First-principles data

SiGe in R3m, rhombohedral, neutral germanium self-interstitial (Ge_{i}), 32-atom cell, Ge-rich by DFT-PBEsol (remark: doubtful) => ΔEf 3.1 eV
Ta2Ti2P3N in I4/mmm, tetragonal by DFT (LDA) => calculated density 8.326 g/cm³, avg. NN distance rNN 2.255 Å, cell parameter a 4.784 Å, unit-cell parameter c 9.838 Å, average distance d_avg from N to the 6 nearest atoms 2.260 Å, average distance d_avg from P to the 6 nearest atoms 2.486 Å
GeSb2Se4, neutral missing selenium atom (VSe) (site 3 of 4) in a sheet, 28-atom cell by vdW-DF-C09 => cell spin magnetic moment 0.068 Bohr magnetons, largest local spin magnetic moment μ_spin 0.020 Bohr magnetons
CoPt2NiAl4 in Amm2, orthorhombic, under +1.5% of biaxial strain in the (001) plane (on the ordered crystal's own axes) by vdW-DF-cx => DOS near EF (about ±0.4 eV) 0.485 states/eV per atom
CsKSe in F-43m, (110) surface, 11.3 Å film by AM05 (remark: doubtful: it includes the strain energy of another functional's geometry) => γ_surf 0.1 J/m2
zinc-blende SnC, (1 1 0) surface plane, 5.4 Å film, hydrogen-capped by HSE06@PBE => IP 5.1 eV
tetragonal HfO2, (1 0 0) surface plane, 5.4 Å film by PW91 (remark: doubtful: it includes the strain energy of another functional's geometry) => γ_surf 1.9 J/m2
YSc2InN4 in C2/m, neutral N vacancy (next to 2 In, 3 Sc and 1 Y), 32-atom cell, from the pure elements by DFT-PBE => ΔEf 2.2 eV
Ca3Ag in Pm-3m, cubic by DFT (r2SCAN) (remark: doubtful: the cell and its end members may not have kept one structure) => alloy formation energy referenced to the Fm-3m phases of calcium and silver 0.282 meV per atom
HfZr4N5 in Immm, orthorhombic by DFT-PBEsol => DOS near EF (about ±0.4 eV) 0.310 states/eV per atom
β-Ge3N4, (0001) surface plane, 6.2 Å film by WC => IP 6.1 eV
matlockite (PbFCl), (1 0 0) surface plane, 10.2 Å film by DFT-PBEsol => γ_surf 0.3 J/m2